Formula & Symmetry & System & Method & Remark & Result & measured \\
\hline
triclinic C8 Co1 Fe1 Sr6 & P-1, no. 2 & - & r2SCAN & doubtful & E_form -0.09 eV per atom & - \\
monoclinic cadmium nitride (Cd3N2) & C2/m, no. 12 & on the lattice of Ca3N2 & HSE06 & - & calculated energy gap 0.00 eV & - \\
MgZn5SeTe5 & P3m1 & - & HSE06 & - & calculated energy gap 2.26 eV & - \\
open-framework elemental silicon (Si24) & - & +3.38% shear strain between [010] and [100] & LAK & - & energy relative to the unstrained structure 4.537 meV atom⁻¹; shear stress 1.970 GPa & - \\
C10H20MgO12 & P-1 & at 1.5 GPa & r2SCAN+D3(BJ) & - & calculated energy gap 3.37 eV & - \\
Mg4Pd3Cd & R-3m & on the lattice of Mg4Pd3Zn & r2SCAN & - & mean distance to the closest neighbouring atom 2.691 Å; ⟨dNN⟩ (Cd site, 14-fold coordination) 2.957 Å & - \\
tetragonal beryllium monoxide (BeO) & P42/mnm, no. 136 & -1% biaxial strain in the (001) plane & LDA & - & calculated energy gap 7.32 eV & unstrained BeO (wurtzite, P63mc): band gap = 10.59 eV \\
rhombohedral Cd4 Pb1 Te5 & R-3m, no. 166 & at 1.5 GPa & HSE06 & doubtful & near-Fermi-level density of states (DOS, window half-width ≈ 0.2 eV) 0.151 states/eV per atom & - \\
triclinic C6H4F8N2O6 & P-1, no. 2 & +0.8% biaxial strain in the (100) plane & HISS & doubtful & effective mass of electrons 7.77 mₑ & - \\
trigonal F2 Ge1 O6 P2 & P-3, no. 147 & on the lattice of SnP2O6F2 & DD-r2SCANH & - & calculated Eg^dir 9.860 eV & - \\
MgTi3Ru4 & R-3m & - & r2SCAN & - & compression modulus 203 GPa & - \\
cubic ordered Mg1.5Zn1.5P2 & P-43m, no. 215 & - & r2SCAN & - & effective mass of electrons 0.50 mₑ & - \\
rhombohedral Ge3 H3 Lu1 O6 & R3m, no. 160 & - & r2SCAN & - & calculated Eg^dir 2.564 eV & - \\
trigonal B2 Cd1 F2 O3 & P31m, no. 157 & - & rev-vdW-DF2 & - & effective mass of electrons 0.54 mₑ & - \\
post-perovskite magnesium metagermanate & - & - & PBEsol & - & effective mass of electrons 0.28 mₑ & - \\
tetragonal Fe1 Hf1 Ni6 & P4/mmm, no. 123 & +2% uniaxial strain along [001] & r2SCAN & - & calculated energy gap 0.00 eV & - \\
rhombohedral F6 Sc1 Tl1 & R-3, no. 148 & - & HSE06 & - & calculated Eg^dir 6.321 eV & - \\
tetragonal Mn3 Os1 Si4 Y2 & P-4m2, no. 115 & - & HSE06 & doubtful & mean atomic volume 17.1 Å3/atom & - \\
triclinic C14H12O8S4 & P-1, no. 2 & -2% biaxial strain in the (001) plane & r2SCAN+D3(BJ) & - & harmonic mean of the directional hole effective masses 2.049 mₑ & - \\
TiCuFeAl & F-43m & - & HSE06 & - & mean atomic volume 12.7 Å3/atom & - \\
Nb5Mo & P4/mmm & - & SCAN+rVV10 & - & mean atomic volume 17.3 Å3/atom & - \\
monoclinic O1 Si2 Ti3 & C2/m, no. 12 & - & r2SCAN & - & ⟨dNN⟩ (Si site, 6-fold coordination) 2.524 Å & - \\
trigonal Co5 Pd2 Pt3 & P3m1, no. 156 & - & PET-OMat-S (machine-learned potential) & - & stiffness matrix element C44 53.68 GPa; Poisson's ratio (Hill) 0.329; polycrystalline longitudinal sound velocity 4.683 km/s; polycrystalline shear wave velocity 2.366 km/s; ΘD (elastic) 331.8 K & - \\
monoclinic ordered Si0.5Ge0.5O2 & P21/c, no. 14 & on the lattice of TiGeO4 & HSEsol & - & calculated energy gap 2.95 eV & - \\